Relaxed structures from a DFT study of the aqueous oxidation of the Si-Si bond of SiH-Si at a corner of a ten-atom cage cut from silicon and capped with H, as on a (111) face (a cluster model of silicon) by H2O2 with NH3; 3 further explicit waters, its parts already together, multistep oxidation

They can include metastable forms and fragments. Learned potentials proposed many of the starting structures.

The reactants' complex (27 H, 1 N, 5 O and 10 Si atoms, singlet), relaxed in B3LYP-D4 in a continuum of water:
43
pbc="F F F"
Si 2.542 -2.593 -2.231
Si 1.795 -0.453 -1.611
Si -0.52 -0.407 -1.993
Si -1.597 -1.941 -0.581
Si -0.846 -4.077 -1.21
Si 1.48 -4.22 -0.912
Si 2.006 -3.834 1.344
Si 1.254 -1.701 1.981
Si 2.373 -0.133 0.641
Si -1.074 -1.687 1.693
O -0.746 1.793 0.678
O -0.687 2.236 2.048
N -3.349 1.411 0.329
O -1.31 4.851 1.907
O 0.833 3.301 -0.951
O 0.267 5.816 -0.095
H 4.018 -2.693 -2.052
H 2.242 -2.838 -3.67
H 2.472 0.568 -2.461
H -0.754 -0.853 -3.397
H -1.082 0.961 -1.866
H -3.074 -1.858 -0.776
H -1.183 -4.337 -2.638
H -1.519 -5.12 -0.387
H 1.954 -5.578 -1.312
H 1.364 -4.873 2.196
H 3.48 -3.935 1.536
H 1.589 -1.47 3.418
H 3.838 -0.381 0.777
H 2.115 1.26 1.086
H -1.62 -2.875 2.41
H -1.703 -0.484 2.291
H -1.755 1.638 0.523
H 0.508 4.932 -0.476
H -3.579 1.134 -0.629
H -3.892 2.253 0.532
H -3.707 0.674 0.942
H -0.906 3.208 1.983
H -2.241 4.959 1.658
H 0.261 2.741 -0.367
H 1.741 3.053 -0.722
H -0.794 5.268 1.169
H -0.194 6.285 -0.807

The products' complex (27 H, 1 N, 5 O and 10 Si atoms, singlet), relaxed in B3LYP-D4 in a continuum of water:
43
pbc="F F F"
Si 0.158 4.293 -1.185
Si -0.18 2.591 -2.765
Si -2.342 1.766 -2.396
Si -2.69 0.93 -0.228
Si -1.608 2.122 1.493
Si 0.33 3.336 0.949
Si 2.276 2.029 0.985
Si 2.175 0.214 -0.514
Si 1.533 0.986 -2.656
Si -2.322 -1.389 -0.216
O -0.912 -1.86 -0.935
O 1.244 -0.986 0.057
N 0.556 -1.478 2.601
O -0.049 -4.434 -0.194
O -0.646 -4.051 2.456
O 2.462 -3.366 0.229
H -0.977 5.258 -1.243
H 1.407 5.049 -1.485
H -0.166 3.192 -4.133
H -2.668 0.692 -3.377
H -3.293 2.888 -2.64
H -4.152 1.069 0.059
H -2.599 3.101 2.026
H -1.301 1.179 2.608
H 0.448 4.424 1.967
H 3.42 2.924 0.636
H 2.512 1.535 2.375
H 3.591 -0.252 -0.704
H 1.168 -0.164 -3.536
H 2.73 1.634 -3.274
H -3.422 -2.031 -0.985
H -2.399 -1.89 1.187
H -0.031 -1.471 -0.564
H 0.849 -1.226 1.605
H 0.095 -2.418 2.603
H 1.379 -1.501 3.21
H -0.1 -0.777 2.961
H 0.904 -4.197 -0.093
H -0.437 -3.608 -0.56
H -0.495 -4.251 1.496
H -1.607 -3.966 2.544
H 2.062 -2.454 0.136
H 3.094 -3.442 -0.501

An intermediate (27 H, 1 N, 5 O and 10 Si atoms, singlet), relaxed in B3LYP-D4 in a continuum of water:
43
pbc="F F F"
Si -3.907 -1.624 1.5
Si -3.652 0.697 1.268
Si -2.512 1.564 3.124
Si -0.361 0.624 3.16
Si -0.743 -1.642 3.652
Si -1.811 -2.632 1.814
Si -0.495 -2.212 -0.082
Si -0.202 0.089 -0.448
Si -2.308 1.117 -0.606
Si 1.166 1.026 1.241
O 3.64 1.982 0.266
O 2.426 1.332 -0.214
N 2.024 -1.497 -3.493
O 1.827 2.759 -2.422
O 3.383 -1.038 -1.099
O 1.528 1.059 -4.525
H -4.788 -1.92 2.666
H -4.575 -2.189 0.292
H -4.992 1.331 1.082
H -3.309 1.307 4.361
H -2.451 3.049 2.967
H 0.279 1.175 4.407
H 0.547 -2.362 3.874
H -1.566 -1.875 4.876
H -1.989 -4.104 1.992
H 0.839 -2.862 0.076
H -1.131 -2.822 -1.287
H 0.39 0.207 -1.812
H -2.982 0.617 -1.84
H -2.135 2.589 -0.776
H 1.183 2.496 1.51
H 2.214 0.207 1.921
H 3.345 2.898 0.421
H 1.148 -2.003 -3.327
H 2.602 -2.038 -4.144
H 2.534 -1.371 -2.581
H 1.81 -0.554 -3.905
H 2.04 2.234 -1.603
H 2.57 3.371 -2.533
H 3.133 -1.681 -0.417
H 3.041 -0.166 -0.763
H 0.612 1.166 -4.824
H 1.628 1.697 -3.77

An intermediate (27 H, 1 N, 5 O and 10 Si atoms, singlet), relaxed in B3LYP-D4 in a continuum of water:
43
pbc="F F F"
Si -0.699 -3.942 2.136
Si -1.805 -2.4 0.758
Si -2.145 -0.406 1.943
Si -0.106 0.432 2.738
Si 0.954 -1.195 4.053
Si 1.396 -3.044 2.681
Si 2.415 -2.275 0.701
Si 1.299 -0.582 -0.787
Si -0.526 -2.008 -1.176
Si 1.288 1.028 0.942
O 0.605 0.428 -3.327
O 0.615 0.815 -1.919
N 1.549 3.37 -2.224
O -1.79 1.985 -1.456
O -0.871 4.575 -1.372
O -2.068 0.789 -3.932
H -0.548 -5.227 1.393
H -1.511 -4.234 3.354
H -3.136 -2.951 0.36
H -2.789 0.606 1.052
H -3.083 -0.634 3.08
H -0.372 1.651 3.56
H 2.219 -0.621 4.598
H 0.099 -1.56 5.219
H 2.184 -4.054 3.454
H 2.723 -3.53 -0.068
H 3.774 -1.805 1.144
H 2.479 -0.717 -1.697
H -1.47 -1.531 -2.229
H -0.033 -3.341 -1.638
H 2.679 1.142 1.474
H 0.898 2.408 0.526
H -0.355 0.501 -3.566
H 1.286 2.354 -2.095
H 1.764 3.558 -3.208
H 2.37 3.597 -1.653
H 0.734 3.95 -1.918
H -0.914 1.52 -1.521
H -2.233 1.609 -0.68
H -0.832 4.899 -0.46
H -1.3 3.686 -1.312
H -2.526 -0.064 -3.869
H -2.22 1.22 -3.06
